DFT results

With rMS-RPBEl, we obtain for cubic ZrTa₂ in Fd3̄m, cubic an E_f of 0.06 eV/atom.

Calculations on Al2SSe2 in Cc with PET-OMAD-S+D3(BJ) (machine-learned potential) yield an E_f of -0.87 eV/atom.

With DFT (PBEsol), we obtain for LaRh2Cu4 in I4/mmm an E_f of -0.17 eV/atom.

With DFT-LDA, we obtain for rhombohedral LiScPb₂O₆ in R3, rhombohedral (remark: doubtful: it includes the strain energy of another functional's geometry) an E_f of -2.05 eV/atom.

Calculations on PbS2 in Pbcn with LAK (remark: doubtful: it includes the strain energy of another functional's geometry) yield an E_f of -0.45 eV/atom.

Calculations on rhombohedral Sr₂TlInBr₆ in R3, rhombohedral with vdW-DF-cx yield an E_f of -1.91 eV/atom.

With DFT-LDA, we obtain for tetragonal Co₅SbTe₂ in I4/mmm, tetragonal (remark: doubtful: it includes the strain energy of another functional's geometry) an E_f of -0.04 eV/atom.

With r2SCAN+rVV10, we obtain for trigonal Sc₂AuGa₃ in P3m1, trigonal an E_f of -0.75 eV/atom.

With LAK, we obtain for trigonal P₂O₂S in P3̄m1, trigonal an E_f of -0.52 eV/atom.

With r2SCAN+rVV10, we obtain for hexagonal Zr₂Al in P6̄2m, hexagonal an E_f of -0.27 eV/atom.

With LAK, we obtain for tetragonal CaMg₂Al₂ in I4/mmm, tetragonal (remark: doubtful: it includes the strain energy of another functional's geometry) an E_f of -0.09 eV/atom.

With r2SCAN meta-GGA, we obtain for tetragonal CdZnOS in P4/nmm, tetragonal an E_f of -0.96 eV/atom.